Simulation summary

Crystal	Symmetry	Theory	Plasma frequency [eV]	Rms Fermi velocity [×10⁵ m/s]	Resistivity times mean free path [×10⁻¹⁶ Ω m²]	Lowest plasma frequency [eV]	Highest plasma frequency [eV]	Resistivity times mean free path along best axis [×10⁻¹⁶ Ω m²]
GaZn2RhSc4	No. 166	r2SCAN	3.44	3.80	16.7	3.20	3.56	15.6
Mn2YCP	No. 63	r2SCAN	0.99	1.60	89.6	0.45	1.25	57.7
Al3PdCa2	No. 166	r2SCAN	5.02	6.66	13.8	4.64	5.20	13.3
Ga5Zn3Ba2	No. 115	r2SCAN	4.62	6.89	17.0	3.65	5.04	14.0